{"formula": "glassy Ge23Se77", "xc": "r2SCAN with HSE06's shift", "remark": "a learned potential made the glass; this method failed a lab check: Tauc gap, between like materials", "theoretical Tauc gap [eV]": 1.75}
{"formula": "glassy B0.45N0.35H0.2 (density 2.505 g/cm³)", "xc": "r²SCAN", "remark": "a learned potential made the glass", "static relative permittivity": 8.58}